Computed values

crystal & system & method & remark & result \\
\hline
N dangling bond (backed by two Si) with added H near the interface of Si3N4 on the polar faces of GaN & interface 2 between GaN (N face, (000-1)) and amorphous Si3N4, 3.4 Å into the Si3N4 & HISS & one site in one model; a lower structure may be missing; not checked against measurements & binding energy (positive if bound) relative to a free H atom (Fermi level at mid-gap of GaN) 4.51 eV; binding energy (positive if bound) relative to a free H atom (Fermi level at the CBM of GaN) 2.55 eV \\
V_N + H near the Si3N4/Si(001) interface & at a depth of 2.1 Å in amorphous Si3N4 from interface 1 & HISS & one site in one model; includes a wider rearrangement of the stack; the defect moves or rebonds away from this site; not checked against measurements & binding energy (positive if bound) relative to a free H atom (charge 0 before and after) 5.39 eV; binding energy (positive if bound) relative to a free H atom (charge -1 before and after) 4.36 eV; binding energy (positive if bound) relative to a free H atom (Fermi level at the CBM of Si) 5.39 eV \\
S_Si–H complex near the Si(001)/Si4O5N2 interface & located in Si, interface 1 at a distance of 2.9 Å & r²SCAN & one site in one model; not checked against measurements & binding energy (positive if bound) relative to a free H atom (charge +1 before and after) 2.94 eV; binding energy (positive if bound) relative to a free H atom (charge 0 before and after) 2.83 eV; binding energy (positive if bound) relative to a free H atom (Fermi level at the VBM of Si) 2.94 eV; binding energy (positive if bound) relative to a free H atom (Fermi level at mid-gap of Si) 2.94 eV; binding energy (positive if bound) relative to a free H atom (Fermi level at the CBM of Si) 2.83 eV \\
substitutional C on an O site with added H near the amorphous SiO2/amorphous InGaZnO4 interface & at a depth of 1.7 Å in amorphous InGaZnO4 from interface 1 & HSE06 & one site in one model; not checked against measurements & binding energy (positive if bound) relative to a free H atom (charge -1 before and after) 4.18 eV \\
oxygen-vacancy–hydrogen complex near the interface of o-Hf0.5Zr0.5O2(100) grown on a-SiO2 & at a depth of 5.7 Å in amorphous SiO2 from interface 1 & HISS & one site in one model; includes a wider rearrangement of the stack; the passivant doesn't stay bonded at the defect; not checked against measurements & binding energy (positive if bound) relative to a free H atom (Fermi level at the VBM of orthorhombic Hf0.5Zr0.5O2) 4.73 eV \\
H-decorated O vacancy near the Al2O3 interface on the As-terminated GaAs(001) surface & in amorphous Al2O3, 1.8 Å from interface 1, where the upper (001) face of GaAs, terminated by As, meets Al2O3 & HSE06 & one site in one model; its depth differs with its charge; not checked against measurements & binding energy (positive if bound) relative to a free H atom (charge 0 before and after) 1.43 eV \\
O vacancy with added H near the interface of monoclinic HfO2(001) on amorphous SiO2 & 5.9 Å from interface 1 in m-HfO2 & HSE06 & one site in one model; not checked against measurements & binding energy (positive if bound) relative to a free H atom (charge +1 before and after) 3.77 eV; binding energy (positive if bound) relative to a free H atom (charge 0 before and after) 2.57 eV; binding energy (positive if bound) relative to a free H atom (Fermi level at mid-gap of monoclinic HfO2) 3.04 eV \\
a P vacancy with added H near the interface of Al2O3 on In-terminated InP(001) & 2.0 Å into the InP from interface 1, the upper cation-terminated (001) face of InP against Al2O3 & HSE06 & one site in one model; the passivant doesn't stay bonded at the defect; includes a wider rearrangement of the stack; its depth differs with its charge; not checked against measurements & binding energy (positive if bound) relative to a free H atom (charge +2 before and after) 3.32 eV \\
N on O's site with added H near the interface of amorphous HfO2 on amorphous In3GaZn2O8 & 6.4 Å into the amorphous In3GaZn2O8 from interface 1 & r²SCAN & one site in one model; includes a wider rearrangement of the stack; the passivant doesn't stay bonded at the defect; its depth differs with its charge; not checked against measurements & binding energy (positive if bound) relative to a free H atom (charge +3 before and after) 3.98 eV; binding energy (positive if bound) relative to a free H atom (Fermi level at mid-gap of amorphous In3GaZn2O8) 3.74 eV \\
a Si vacancy with added H near the interface of SiO2 on Si0.75Ge0.25(001) strained to Si & 0.9 Å into the Si0.75Ge0.25 from interface 1 & HISS & one site in one model; the defect moves or rebonds away from this site; includes a wider rearrangement of the stack; the passivant doesn't stay bonded at the defect; not checked against measurements & binding energy (positive if bound) relative to a free H atom (charge 0 before and after) 3.27 eV; binding energy (positive if bound) relative to a free H atom (charge -1 before and after) 3.12 eV; binding energy (positive if bound) relative to a free H atom (Fermi level at the VBM of Si0.75Ge0.25) 3.31 eV; binding energy (positive if bound) relative to a free H atom (Fermi level at mid-gap of Si0.75Ge0.25) 3.27 eV; binding energy (positive if bound) relative to a free H atom (Fermi level at the CBM of Si0.75Ge0.25) 3.12 eV \\
O on N's site with added H near the interface of Al2O3 on GaN(0001) & 4.1 Å into the GaN from interface 1, the Ga face, (0001), of GaN against Al2O3 & r²SCAN & one site in one model; the passivant doesn't stay bonded at the defect; not checked against measurements & binding energy (positive if bound) relative to a free H atom (Fermi level at the CBM of GaN) 1.47 eV \\
V_In–H complex near the a-HfO2/a-In2O3 interface & at a depth of 0.8 Å in amorphous In2O3 from interface 1 & HSE06 & one site in one model; includes a wider rearrangement of the stack; not checked against measurements & binding energy (positive if bound) relative to a free H atom (charge +2 before and after) 4.66 eV; binding energy (positive if bound) relative to a free H atom (Fermi level at the VBM of amorphous In2O3) 5.49 eV; binding energy (positive if bound) relative to a free H atom (Fermi level at mid-gap of amorphous In2O3) 4.66 eV \\